Simulation summary

- La4Rh2Au5 intermetallic (space group #10): r²SCAN CIE L* 75, CIELAB a* 1, CIELAB b* 0.00, C*_ab 1
- MnAu3In intermetallic (space group #11): r²SCAN average net Bader charge per Mn atom 0.99 e, average net Bader charge per Au atom -0.60 e, average net Bader charge per In atom 0.80 e
- TaPt3 intermetallic (space group #194): r²SCAN Re ε_r at 633 nm wavelength 8.3, absorptive part ε_2 of the complex permittivity for 633 nm light 24
- Pt5ZnBi (space group P4/mmm): r²SCAN V_zz at the Zn nucleus -0.58 ×10²¹ V/m², asymmetry parameter η of the Zn EFG tensor 0.00, magnitude of C_Q(Zn) 1.72 MHz, highest-frequency Zn NQR line 0.516 MHz, V_zz at the Bi nucleus -14.9 ×10²¹ V/m², asymmetry parameter η of the Bi EFG tensor 0.00